| formula | space group | functional | remark | net magnetic moment μ [μ_B/atom] |
|---|---|---|---|---|
| HoPt7Ge2 | I4/mmm | r2SCAN | 4f moments left out | 0.00 |